RbV2Br6 (space group C2/m, No. 12)
functional: HSE06
calculated band gap: 1.14 eV

Ba2RhTaO6 (space group P63/mmc)
functional: r²SCAN
bulk modulus: 156 GPa

Pa2NpO6 (space group P-3m1)
functional: r²SCAN+U
reflectance (450 nm): 13 %
reflectance (550 nm): 11 %
reflectance (633 nm): 13 %
reflectance (650 nm): 13 %

TiIr4Ga3 (space group Pmma, No. 51)
functional: r²SCAN
electrons per atom (filled shells, Ga 4p): 2.3
band centre from the Fermi level (filled shells, Ga 4p): -5.13 eV

In2GePo (space group I-42d, No. 122)
functional: HSE06
calculated band gap: 0.00 eV

Na3Bi2MnSe6 (space group P-1, No. 2)
functional: r²SCAN+rVV10 shifted to the HSE06 gap
refractive index at 589 nm (nearly perpendicular to the ab plane): 2.91
refractive index at 589 nm (at 30° from b): 3.46
refractive index at 589 nm (at 59° from a): 3.62

Ti3PdPt2Zn2Al (space group Amm2)
functional: r²SCAN
states at Fermi level with spin-orbit coupling: 0.35 per eV per atom

La2MgNi2 (space group P4/mbm, No. 127)
functional: r²SCAN
resistivity times mean free path along worst axis: 20.6 ×10⁻¹⁶ Ω m²